formula, symmetry, functional, result
Sc17Ti18N36, C2/m, DFT-r2SCAN, share of sunlight that a flat surface absorbs 49 %; transmittance of daylight through a film 10 nm thick 71 %; reflectance at 633 nm 10 %; contrast of the reflectance between polarisations at 633 nm 2 points; mean ε2 of the transitions between bands from 800 to 2500 nm 10.3; mean absorption of a small sphere in water from 700 to 1350 nm 24.2 μm² per μm³
ZnSc8Hf6N15, R3m, DFT-r2SCAN, share of sunlight that a flat surface absorbs 41 %; redness a* less yellowness b* 64